{"compound": "clean (110) surface of tungsten", "system": "reaction MoO2(acac)2 → C10H13MoO6* + H* (by C-H scission; MoO2(acac)2 = bis(acetylacetonato)dioxomolybdenum) at a full inhibitor layer of aniline (bound by aniline → C6H6N* + ½ H2; 2.7 per nm²), less one molecule per cell,, 1.48 nm² supercell, gas pressure 10 Pa", "method": "transition-state theory on optB88-vdW//r2SCAN+rVV10", "remark": "not checked against measurements; assumes that the H is carried off; with estimated vibrations", "log10(net TOF / s⁻¹) at 150 °C, without competing reactions": 0.8, "log10(net TOF / s⁻¹) at 250 °C, without competing reactions": 3.1, "log10(net TOF / s⁻¹) at 350 °C, without competing reactions": 4.0}
{"compound": "bare TiN(100) surface", "system": "reaction Mo(cht)(CO)3 → Mo(cht)(CO)2* + CO* (Mo(cht)(CO)3 = tricarbonyl(cycloheptatriene)molybdenum) at a full inhibitor layer of 3-hexyne (bound by hexyne → C6H9* + ½ H2; 2.8 per nm²), 1.78 nm² supercell, gas pressure 10 Pa", "method": "transition-state theory on r2SCAN+rVV10", "remark": "not checked against measurements; from a constrained structure, not a true saddle; the product can fall back, so it assumes a further step that takes 1 s; with estimated vibrations", "log10(net TOF / s⁻¹) at 150 °C, without competing reactions": -25.2, "log10(net TOF / s⁻¹) at 250 °C, without competing reactions": -23.3, "log10(net TOF / s⁻¹) at 350 °C, without competing reactions": -22.0}
{"compound": "amorphous HfO2 with 6.7 OH per nm²", "system": "reaction O-H* + Hf(NMe2)4 → O-Hf(NMe2)3* + HNMe2 (Hf(NMe2)4 = tetrakis(dimethylamido)hafnium) at a full inhibitor layer of butyl(dimethylamino)dimethylsilane (bound by SiMe2(nBu)(NMe2) + H* → SiC6H15* + C2H7N; 2.5 per nm²), 1.19 nm² cell, gas at 10 Pa", "method": "transition-state theory on optB88-vdW//r2SCAN+rVV10", "remark": "not checked against measurements; a surface atom is drawn up, over an unknown barrier; an unconfirmed saddle; one patch of a glass that a learned potential made; the separated products may be too high; with estimated vibrations", "log10(net TOF / s⁻¹) at 150 °C, without competing reactions": -26.9, "log10(net TOF / s⁻¹) at 250 °C, without competing reactions": -22.8, "log10(net TOF / s⁻¹) at 350 °C, without competing reactions": -20.0}
{"compound": "a-SiO₂ (4.1 OH/nm²) bearing O-Mo(PhEt)(PhEt·H)* formed by O-H* + Mo(PhEt)2 → O-Mo(PhEt)(PhEt·H)*", "system": "reaction Mo(PhEt)(PhEt·H)* + H2 → MoH(PhEt)* + PhEt·H2, 1.45 nm² supercell, gas pressure 10 Pa", "method": "transition-state theory on r2SCAN+rVV10", "remark": "not checked against measurements; a lower path may exist; one patch of a glass that a learned potential made; the precursor's own reaction is doubtful; the slab has a lower form", "log10(net TOF / s⁻¹) at 150 °C, without competing reactions": -13.1}
{"compound": "amorphous Ta₂O₅ carrying chemisorbed O-Ru(EtCp)* (from Ru(EtCp)(dmpd) + O-H*, Hdmpd eliminated), 4.7 OH per nm²", "system": "reaction Ru(EtCp)* + H2 → RuH(EtCp)* + H* (with that H on an atom that held the fragment), 1.27 nm² supercell, gas pressure 10 Pa", "method": "transition-state theory on ωB97M-V//r2SCAN+rVV10", "remark": "not checked against measurements; a bond of the adsorbed molecule is much longer than in the gas; one patch of a glass that a learned potential made; the precursor's own reaction is doubtful; the product can fall back, so it assumes a further step that takes 1 s; the slab has a lower form", "log10(net TOF / s⁻¹) at 150 °C, without competing reactions": -13.4, "log10(net TOF / s⁻¹) at 250 °C, without competing reactions": -12.9, "log10(net TOF / s⁻¹) at 350 °C, without competing reactions": -12.5, "log10(net TOF / s⁻¹) at 450 °C, without competing reactions": -12.3}
{"compound": "clean (111) surface of copper", "system": "reaction [C3H2N2]H* + Ru(EtCp)2 → [C3H2N2]Ru(EtCp)* + EtCpH (Ru(EtCp)2 = bis(ethylcyclopentadienyl)ruthenium) at a full inhibitor layer of imidazole (bound by imidazole → C3H3N2* + ½ H2; 6.1 per nm²), less one molecule per cell,, 1.48 nm² supercell, gas pressure 10 Pa", "method": "transition-state theory on r2SCAN+rVV10", "remark": "not checked against measurements; a higher saddle may lie on the way; a spectator ligand has slipped on or left its metal; an unconfirmed saddle; the separated products may be too high; with estimated vibrations", "log10(net TOF / s⁻¹) at 150 °C, without competing reactions": -34.8, "log10(net TOF / s⁻¹) at 250 °C, without competing reactions": -28.2, "log10(net TOF / s⁻¹) at 350 °C, without competing reactions": -23.8}
{"compound": "clean (110) surface of molybdenum", "system": "reaction MoO2Cl2 → MoO2Cl* + Cl* at a full inhibitor layer of (dimethylamino)dimethyl(3,3,3-trifluoropropyl)silane (bound by SiMe2(C2H4CF3)(NMe2) → SiC7H15NF3* + ½ H2; 2.0 per nm²), 1.54 nm² supercell, gas pressure 10 Pa", "method": "transition-state theory on rev-vdW-DF2//r2SCAN+rVV10", "remark": "not checked against measurements; an upper limit; other bonds change too; the adsorbed precursor is ionized, so this holds only at about one per cell; the inhibitors move aside, over an unknown barrier; with estimated vibrations", "log10(net TOF / s⁻¹) at 250 °C, without competing reactions": 4.2, "log10(net TOF / s⁻¹) at 400 °C, without competing reactions": 4.2, "log10(net TOF / s⁻¹) at 550 °C, without competing reactions": 4.1}
{"compound": "Si(100)(2×1) saturated with one NH₂/H pair per dimer (all NH₂ on one side of the row)", "system": "reaction [C4H9S]* + Ru(tmm)(CO)3 → [C4H9S]Ru(tmm)(CO)2* + CO (Ru(tmm)(CO)3 = tricarbonyl(trimethylenemethane)ruthenium) at a full inhibitor layer of butanethiol (bound by BuSH + NH2* → C4H9S* + NH3; 3.4 per nm²), less one molecule per cell,, 1.18 nm² supercell, gas pressure 10 Pa", "method": "transition-state theory on r2SCAN+rVV10", "remark": "not checked against measurements; an unconfirmed saddle; the separated products may be too high; with estimated vibrations", "log10(net TOF / s⁻¹) at 150 °C, without competing reactions": -16.4, "log10(net TOF / s⁻¹) at 250 °C, without competing reactions": -13.3, "log10(net TOF / s⁻¹) at 350 °C, without competing reactions": -11.1}
{"compound": "clean (0001) surface of ruthenium", "system": "reaction [C7H7N]H* + Hf(NMe2)4 → [C7H7N]Hf(NMe2)3* + HNMe2 (Hf(NMe2)4 = tetrakis(dimethylamido)hafnium) at a full inhibitor layer of p-toluidine (bound by toluidine → C7H8N* + ½ H2; 1.9 per nm²), 1.57 nm² supercell, gas pressure 10 Pa", "method": "transition-state theory on optB88-vdW//r2SCAN+rVV10", "remark": "not checked against measurements; with estimated vibrations", "log10(net TOF / s⁻¹) at 150 °C, without competing reactions": -4.7, "log10(net TOF / s⁻¹) at 250 °C, without competing reactions": -5.1, "log10(net TOF / s⁻¹) at 350 °C, without competing reactions": -5.3}
{"compound": "non-crystalline Si₃N₄ with 4.3 surface NH₂ and 4.3 surface NH per square nanometer", "system": "reaction Mo(CO)6 → Mo(CO)5* + CO at a full inhibitor layer of octylphosphonic acid (bound by OctPO3H2 + NH2* → PC8H18O3* + NH3; 4.3 per nm²), less one molecule per cell,, 1.16 nm² supercell, gas pressure 10 Pa", "method": "transition-state theory on rev-vdW-DF2//r2SCAN+rVV10", "remark": "not checked against measurements; a structure isn't fully relaxed; from a constrained structure, not a true saddle; its edge-sharing tetrahedra may be unusually reactive; one patch of a glass that a learned potential made; the final products' energy is unknown; the reference layer relaxed to a lower form; the slab has a lower form; with estimated vibrations", "log10(net TOF / s⁻¹) at 150 °C, without competing reactions": -67.3, "log10(net TOF / s⁻¹) at 250 °C, without competing reactions": -54.5, "log10(net TOF / s⁻¹) at 350 °C, without competing reactions": -45.8}
{"compound": "a-MoO₃ with 4.1 OH/nm² (Mo native oxide model)", "system": "reaction O-[C4H12NSi]* + Hf(NMe2)4 → O-Hf(NMe2)3* + [C4H12NSi]NMe2 (Hf(NMe2)4 = tetrakis(dimethylamido)hafnium) at a full inhibitor layer of bis(dimethylamino)dimethylsilane (bound by SiMe2(NMe2)2 + H* → SiC4H12N* + C2H7N; 2.0 per nm²), less one molecule per cell,, 1.46 nm² supercell, gas pressure 10 Pa", "method": "transition-state theory on HSE06-D3(BJ)//r2SCAN+rVV10", "remark": "not checked against measurements; a structure isn't fully relaxed; from a constrained structure, not a true saddle; its electronic state is in doubt; may be too low, as electrons probably enter the slab's coarsely sampled conduction band; one patch of a glass that a learned potential made; other bonds change too; the separated products may be too high; with estimated vibrations", "log10(net TOF / s⁻¹) at 150 °C, without competing reactions": -13.9, "log10(net TOF / s⁻¹) at 250 °C, without competing reactions": -8.7, "log10(net TOF / s⁻¹) at 350 °C, without competing reactions": -6.6}
{"compound": "bare cubic TaN(100), distorted", "system": "reaction C4H12NSi* + NH3 → C4H14N2Si + H* at a full inhibitor layer of bis(dimethylamino)dimethylsilane (bound by SiMe2(NMe2)2 → SiC4H12N* + C2H6N*; 1.3 per nm²), 1.54 nm² cell, gas at 10 Pa", "method": "transition-state theory on rev-vdW-DF2//r2SCAN+rVV10", "remark": "r2SCAN+rVV10 missed its lab check on layers' densities and losses; a structure isn't fully relaxed; from a constrained structure, not a true saddle; its electronic state is in doubt; the ideal slab's distortion is peculiar to this cell; with estimated vibrations", "log10(net TOF / s⁻¹) at 150 °C, without competing reactions": -18.0, "log10(net TOF / s⁻¹) at 250 °C, without competing reactions": -14.0, "log10(net TOF / s⁻¹) at 350 °C, without competing reactions": -11.2, "log10(net TOF / s⁻¹) at 450 °C, without competing reactions": -9.2}
{"compound": "pristine amorphous Al₂O₃", "system": "reaction Ru(EtCp)2 → Ru(EtCp)* + EtCp* (Ru(EtCp)2 = bis(ethylcyclopentadienyl)ruthenium) at a full inhibitor layer of aniline (bound by aniline → C6H6N* + H*; 2.7 per nm²), less one molecule per cell,, 1.11 nm² supercell, gas pressure 10 Pa", "method": "transition-state theory on HSE06-D3(BJ)//r2SCAN+rVV10", "remark": "not checked against measurements; an unconfirmed saddle; crowded by its periodic images; one patch of a glass that a learned potential made; the product can fall back, so it assumes a further step that takes 1 s; with estimated vibrations", "log10(net TOF / s⁻¹) at 150 °C, without competing reactions": -44.6, "log10(net TOF / s⁻¹) at 250 °C, without competing reactions": -37.2, "log10(net TOF / s⁻¹) at 350 °C, without competing reactions": -33.4}
{"compound": "bare Co(0001)", "system": "reaction [C4H7O]* + Hf(NMe2)4 → NMe2* + [C4H7O]Hf(NMe2)3* (Hf(NMe2)4 = tetrakis(dimethylamido)hafnium) at a full inhibitor layer of butanal (bound by butanal → C4H7O* + ½ H2; 6.1 per nm²), less one molecule per cell,, 1.47 nm² cell, gas at 10 Pa", "method": "transition-state theory on r2SCAN+rVV10", "remark": "not checked against measurements; from a constrained structure, not a true saddle; the final products' energy is unknown; the reference layer relaxed to a lower form; with estimated vibrations", "log10(net TOF / s⁻¹) at 150 °C, without competing reactions": -45.7, "log10(net TOF / s⁻¹) at 250 °C, without competing reactions": -38.0, "log10(net TOF / s⁻¹) at 350 °C, without competing reactions": -32.7}
{"compound": "hydroxylated wz-ZnO(0001) slab with a bridging OH surface density of 5.6 nm⁻²", "system": "reaction O-[C3H9Si]* + Hf(NMe2)4 → O-Hf(NMe2)3* + [C3H9Si]NMe2 (Hf(NMe2)4 = tetrakis(dimethylamido)hafnium) at a full inhibitor layer of (dimethylamino)trimethylsilane (bound by SiMe3(NMe2) + H* → SiC3H9* + C2H7N; 2.8 per nm²), less one molecule per cell,, 1.44 nm² supercell, gas pressure 10 Pa", "method": "transition-state theory on optB88-vdW//r2SCAN+rVV10", "remark": "not checked against measurements; an unconfirmed saddle; the polar slab has an unscreened field; with estimated vibrations", "log10(net TOF / s⁻¹) at 150 °C, without competing reactions": -5.2, "log10(net TOF / s⁻¹) at 250 °C, without competing reactions": -5.3, "log10(net TOF / s⁻¹) at 350 °C, without competing reactions": -5.6}
{"compound": "wurtzite CoO(0001) with 5.7 bridging OH per nm² (a model of native cobalt oxide)", "system": "reaction Ru(tmm)(CO)3 → Ru(tmm)(CO)2* + CO (Ru(tmm)(CO)3 = tricarbonyl(trimethylenemethane)ruthenium) at a full inhibitor layer of 3-hexyne (bound by hexyne + H* → C6H11*; 2.8 per nm²), 1.40 nm² supercell, gas pressure 10 Pa", "method": "transition-state theory on r2SCAN+rVV10", "remark": "not checked against measurements; from a constrained structure, not a true saddle; the final products' energy is unknown; with estimated vibrations", "log10(net TOF / s⁻¹) at 150 °C, without competing reactions": -47.9, "log10(net TOF / s⁻¹) at 250 °C, without competing reactions": -38.9, "log10(net TOF / s⁻¹) at 350 °C, without competing reactions": -32.7}